Calculated properties

With PET-OMat-S (machine-learned potential), we obtain for Al2B5N7 in C2 a G$_{Hill}$ of 223.9 GPa, an isotropic Young's modulus in the Voigt–Reuss–Hill (VRH) scheme of 535.1 GPa, a ν (Hill average) of 0.195 and an empirical Vickers hardness estimate of 33.80 GPa.
With PET-OMat-S (machine-learned potential), we obtain for Pt4Ni3PdGe4 in I-42m a bulk modulus B$_{0}$ of 177 GPa.
Calculations on Ga substituting for Zn in CaAu2AgZn2 in P-3m1 (1 in 12) with r²SCAN yield an a of 4.472 angstrom, a lattice parameter c of 6.589 angstrom, an average distance from the dopant site to its 7 nearest neighbors of 2.833 angstrom and a per-atom volume change ΔV/V$_{0}$ of -0.552 %.
Calculations on Cu$_{4}$Sc$_{3}$Sn$_{2}$ in P31m with WC yield an electronic density of states near the Fermi level (within about 0.4 eV) of 0.588 states/eV per atom.
With optB88-vdW, we obtain for a neutral phosphorus-on-aluminum antisite defect (P$_{\mathrm{Al}}$) (site 4 of 4) in Al$_{4}$N$_{3}$P in P3m1 (periodic cell with 32 atoms) an electronic density of states near the Fermi level (within about 0.4 eV) of 0.019 states/eV per atom.
With r²SCAN+D3(BJ), we obtain for an arsenic substitutional on copper (As$_{\mathrm{Cu}}$) in copper metasilicate in Pmma (substituted fraction x = 1/6) (remark: not the ground state) an a of 9.189 angstrom, a unit-cell parameter b of 2.818 angstrom, a lattice parameter c of 4.745 angstrom, an average distance from the dopant site to its 4 nearest neighbors of 1.946 angstrom and a per-atom volume change ΔV/V$_{0}$ of 8.404 %.
With rSCAN, we obtain for the (10$\bar{1}$0) surface plane of As$_{2}$Ga$_{3}$Sb in P31m (6.2 Å thin film) (remark: doubtful: it includes the strain energy of another functional's geometry) an E$_{surf}$ of 0.6 J m-2.
With GGA-PBEsol, we obtain for CrGaMn in Fmm2 a theoretical E$_{g}$ of 0.0 eV.
With HSEsol+SOC, we obtain for the (11$\bar{2}$0) surface plane of Br$_{6}$CsPbTl in P312 (11.3 Å thin film) a theoretical smallest direct gap of 2.408 eV.
With r²SCAN+rVV10, we obtain for the (100) surface of CoAu3Cu2Sn6 in C2/m (6.5 Å film) an electronic density of states near the Fermi level (within about 0.2 eV) of 0.497 states/eV per atom.
Calculations on Cu$_{2}$InIrSc$_{4}$ in C2/m with r²SCAN+SOC yield a theoretical E$_{g}$ of 0.0 eV.
With GGA-PBEsol, we obtain for the (001) surface plane of calcium metavanadate in C2/c (8.3 Å thin film) an E$_{surf}$ of 0.6 J m-2.
With GGA-PBEsol, we obtain for a selenium substitutional on bromine (Se$_{\mathrm{Br}}$) in BeBr$_{3}$Cs in R3m (substituted fraction x = 1/27) a net spin magnetic moment per cell of 1 μB and a largest atomic spin magnetic moment of 0.375 μB.
With HSE06+D3, we obtain for a nanosheet of I$_{4}$LiY in P2/m (number of layers: 2) a theoretical smallest direct gap of 3.273 eV.
Calculations on Zr2AuAg in P4/mmm with r²SCAN+SOC yield a theoretical E$_{g}$ of 0.0 eV.
Calculations on a neutral silver interstitial (Ag$_{\mathrm{i}}$) in AgAu$_{9}$In$_{2}$ in P4/mmm (pure-element reservoirs, 24-atom supercell) with MACE-MPA-0 (machine-learned potential) yield a formation energy E$_{f}$ of 3.3 eV.
Calculations on the (001) surface plane of GeNb in P2$_{1}$3 (15.3 Å thin film) with r²SCAN yield an electronic density of states near the Fermi level (within about 0.2 eV) of 0.449 states/eV per atom.
Calculations on AlAs$_{3}$Ga$_{3}$Sb in R3m with HSEsol yield a theoretical E$_{g}$ of 0.6 eV.
With HSE06+D3(BJ), we obtain for Si substituting for Mo in 3R-MoS2 in R3m (1 in 12) a theoretical maximum gap around the Fermi energy of 0.608 eV, a theoretical energy gap between occupied and unoccupied states of 0.132 eV, a net spin magnetic moment per cell of 2 μB and a largest atomic spin magnetic moment of 0.397 μB.
Experiment gives undoped ZnO (zinc blende, F-43m) a band gap of 3.27 eV. With DSH, we obtain for a platinum substitutional on zinc (Pt$_{\mathrm{Zn}}$) in zinc-blende ZnO (substituted fraction x = 1/16) (remark: doubtful: the moment doesn't fit the electron count, so bands are partly filled on this k-mesh) a theoretical maximum gap around the Fermi energy of 1.970 eV, a theoretical energy gap between occupied and unoccupied states of 0.000 eV, a net spin magnetic moment per cell of 2.25 μB and a largest atomic spin magnetic moment of 1.401 μB.
Calculations on neutral helium in an interstitial position (He$_{\mathrm{i}}$) in CaMg$_{11}$Pd in P$\bar{1}$ (pure-element reservoirs, 26-atom supercell) with MACE-MPA-0 (machine-learned potential) yield a formation energy E$_{f}$ of 0.4 eV.
With HSE, we obtain for the (010) surface plane of HfN$_{5}$Ti$_{2}$Zr$_{2}$ in Immm (8.9 Å thin film) an electronic density of states near the Fermi level (within about 0.2 eV) of 0.455 states/eV per atom.
With HSE, we obtain for a palladium substitutional on tellurium (Pd$_{\mathrm{Te}}$) (site 5 of 5) in Ga$_{7}$Te$_{10}$ in R32 (substituted fraction x = 1/20) an a of 14.47 angstrom, a lattice parameter c of 17.83 angstrom, an average distance from the dopant site to its 3 nearest neighbors of 2.454 angstrom and a per-atom volume change ΔV/V$_{0}$ of -2.935 %.
Calculations on a nanosheet of SeTa$_{2}$ in P4/nmm (number of layers: 3) with r²SCAN+D3(BJ)+SOC yield an electronic density of states near the Fermi level (within about 0.2 eV) of 0.591 states/eV per atom.